| compound | case | functional | remark | quadrupole coupling C_Q of ⁶⁷Zn [MHz] | field-gradient asymmetry η |
|---|---|---|---|---|---|
| amorphous InGaZnO4 of low density (5.53 g/cm³) | Zn atom (bonded to 3 O and 1 H; to 4 O without the defect; 1.72 Å from the defect) at an O vacancy holding one H (charge -1; as H on metal; the missing O was bonded to 1 In, 1 Ga and 2 Zn; nearest metals Ga at 1.9 Å, Zn at 2.0 Å, In at 2.2 Å, Zn at 2.7 Å and Ga at 3.5 Å) | r2SCAN meta-GGA | such values missed their lab check; a learned potential made the glass; it may ionize in a larger cell; metals trap two of the electrons, and in HSE06 such forms are almost never as stable as charge +1; the sign means little, as η is near 1 | 17.4 | 0.90 |